DFT results

Formula & Space group & Case & Functional & Remark & Result \\
\hline
diamond (carbon) & - & substitutional nitrogen adjacent to a vacancy, charge -1, spin 1, about C3v symmetry, nucleus: C with 4 C at 1.49 to 1.55 Å, 1.49 Å from the atom with the most spin, mean of 3 alike & PBEsol on HSE06 geometries & - & ¹³C Fermi contact term a -7.55 MHz; dipolar ¹³C hyperfine coupling constant T (A∥ = a$_{iso}$ + 2T) 0.69 MHz; N↑ − N↓ in the atom's Voronoi cell 0.000 electrons \\
zinc-blende silicon carbide & - & nitrogen dopant on a carbon site adjacent to a carbon vacancy, 3C polytype, charge 0, spin 1/2, about Cs symmetry, nucleus: C with 4 Si at 1.87 to 1.90 Å, 1.87 Å from the atom with the most spin, mean of 2 alike & r2SCAN on HSE06 geometries & in a test radical the isotropic part was over 25% off the all-electron value & ¹³C Fermi contact term a 31.8 MHz; dipolar ¹³C hyperfine coupling constant T (A∥ = a$_{iso}$ + 2T) 5.78 MHz \\
low quartz (silica) & - & arsenic dopant on a silicon site adjacent to a carbon dopant on an oxygen site, charge 0, spin 1/2, about C1 symmetry, nucleus: C with 1 O at 1.35 Å, 1 Si at 1.85 Å and 1 As at 1.89 Å, part of the defect and with the most spin & r2SCAN on HSE06 geometries & in a test radical the isotropic part was over 25% off the all-electron value & ¹³C Fermi contact term a 141 MHz; dipolar ¹³C hyperfine coupling constant T (A∥ = a$_{iso}$ + 2T) 69.4 MHz \\
w-aluminum nitride & - & carbon dopant on a nitrogen site adjacent to a hydrogen interstitial defect, charge +1, spin 1/2, about Cs symmetry, nucleus: C with 1 H at 1.10 Å and 4 Al at 2.00 to 2.22 Å, part of the defect and with the most spin & PBEsol on HSE06 geometries & - & ¹³C Fermi contact term a 29.4 MHz; dipolar ¹³C hyperfine coupling constant T (A∥ = a$_{iso}$ + 2T) 42.0 MHz; N↑ − N↓ in the atom's Voronoi cell 0.426 electrons \\
diamond cubic Si & Fd-3m & S on Si's site next to interstitial C, charge +1, spin 1/2, about Cs symmetry, nucleus: C with 1 S at 1.74 Å and 2 Si at 1.89 Å, part of the defect and with the most spin & DD-PBE0 on HSE06 geometries & - & ¹³C Fermi contact term a 39.3 MHz; dipolar ¹³C hyperfine coupling constant T (A∥ = a$_{iso}$ + 2T) 33.9 MHz; N↑ − N↓ in the atom's Voronoi cell 0.360 electrons \\